DFT results

ωB97X-D3(BJ) run on gaseous CoCp(NH3)⁺, quartet, cation of: ammine(cyclopentadienyl)cobalt finished: zero-point energy = 3.359 eV
PBEsol (partly with r²SCAN force constants) + T-matrix and Boltzmann transport run on cubic indium(III) oxide, substitutional Cu impurity at the In site (CuIn), S6-symmetric In site, charge +2, no free-carrier scattering, 1e20 defects/cm³, 300 K, relaxation-time approximation (remark: the same calculation in r2SCAN missed its lab check on dopants that give free carriers; the defect's scattering is probably a little low; sensitive to a small gap between the defect's levels) finished: phonon frequency (below which 50% of the heat is carried) = 1.4 THz, phonon mean free path (below which 50% of the heat is carried) = 130 nm
LAK on r²SCAN geometries run on amorphous In-Ga-Zn-O (In:Ga:Zn = 2:1:1), O atom (bonded to 3 In and 1 Zn; 3.63 Å from the defect) at an O vacancy (charge 0; the missing O was bonded to 4 In; nearest metals In at 1.7 Å, In at 1.9 Å, In at 2.4 Å, In at 2.7 Å and In at 3.6 Å) (remark: such values missed their lab check; a learned potential made the glass) finished: quadrupole coupling C_Q of ¹⁷O = -3.60 MHz
G₀W₀@r²SCAN + r²SCAN relaxation energies run on α-beryllia, substitutional P impurity at the O site (PO) (remark: a charge may not be stable; the host's gap may be too narrow; not converged with the cell's size; not checked against measurements) finished: transition level above valence band (+2/+1) = 3.72 eV, transition level above valence band (+1/0) = 4.01 eV
r²SCAN on r²SCAN+rVV10 geometries run on clean AlN(101̄0), surface Al atom (bonded to 3 N, and to Cl of the adsorbate; level with the adsorbate-free surface's top heavy atom; one of 2 alike) beside intact adsorbed AlCl3, coverage 1.08 per nm² (remark: at best metastable, as a reacted form is lower) finished: Bader charge of Al (ground state) = 2.39 e, Bader charge of Al (with the core hole, counting its charge) = 2.61 e
ωB97M-V/SMD//B3LYP-D4 run on second reaction intermediate for Si–N bond cleavage by H₃PO₄ in the silicon nitride cluster model Si(NH₂)F₂-NHSiH₃ in aqueous solution, 3 further explicit waters, etchant at 1 mol/L, associative path; at this point: adduct finished: Si-N Wiberg bond order (bond to the leaving group) = 0.63, intrinsic atomic orbital charge on the central Si = 1.85 e, intrinsic atomic orbital charge on the leaving N = -1.14 e
CCSD(T)//ωB97X-D3(BJ) run on gaseous AlH3(OMe2), name: (dimethyl ether)trihydridoaluminium (remark: not checked against measurements; the ion is at best metastable) finished: anion vertical detachment energy (the anion is in loosely held pieces) = 1.16 eV
HSE06-D3(BJ)//r²SCAN+rVV10 run on (2×1) Si₀.₅Ge₀.₅(100) with one hydrogen atom chemisorbed on each atom of the surface dimers, etch step F2(g) → F (on the site's neighbour Ge) + F (on the site's neighbour Ge), with the surface's Ge-Ge parted (the first reaction of F2 near the Si-Ge back bond of (*Ge)(*GeH)(*Si)SiH), at a site with one Si that starts bonded to H at 1.49, Si at 2.36, Ge at 2.40 and Ge at 2.45 Å, 1.22 nm² cell (remark: not checked against measurements; its electronic state is in doubt; one random arrangement of the alloy) finished: reaction energy (from the separated reactants to the product) = -3.75 eV